Calculated properties

Within vdW-DF-cx, monoclinic InNb2Ta (P2/m) (1 + 1 superlattice) (remark: doubtful: it includes the strain energy of another functional's geometry) is found to have a heat of formation of 0.3 eV atom⁻¹.
cubic NiGe2 (Fm-3m) was studied in HSE06 hybrid DFT, where its heat of formation equals -0.2 eV atom⁻¹.
monoclinic Ag2Sb2TeSe (P2_1/c) (2 + 2 superlattice) was studied in MS-PBEl (remark: doubtful: it includes the strain energy of another functional's geometry), where its heat of formation equals -0.1 eV atom⁻¹.
Within r2SCAN meta-GGA, Cr3Si-type PtTi3 is found to have a heat of formation of -0.7 eV atom⁻¹.
Within MACE-MPA-0 (machine-learned potential), tetragonal SnCeO4 (P4/nmm) (2 + 2 superlattice) is found to have a heat of formation of -2.6 eV atom⁻¹.
Within DFT (PBEsol), cubic PbRuNbLi (F-43m) is found to have a heat of formation of -0.1 eV atom⁻¹.
Within SevenNet-0 (machine-learned potential), inverse perovskite SnSr3O is found to have a heat of formation of -1.5 eV atom⁻¹.
Within DFT (PBEsol), orthorhombic Rh3Pt3Zr4Hf2 (Pmmm) (1 + 1 superlattice) is found to have a heat of formation of -1.0 eV atom⁻¹.
CrB4 (Pnnm) was studied in RPA@r2SCAN, where its heat of formation equals -0.3 eV atom⁻¹.
Within r2SCAN meta-GGA, LaZrCo2SiGe (P2/m) (1 + 1 superlattice) is found to have a heat of formation of -0.6 eV atom⁻¹.
rhombohedral Au3Rb2CsAs2 (R-3m) was studied in OFR2 (remark: doubtful: it includes the strain energy of another functional's geometry), where its heat of formation equals -0.5 eV atom⁻¹.
rhombohedral Zn5CdS6 (R3) was studied in DFT (PBEsol), where its heat of formation equals -0.8 eV atom⁻¹.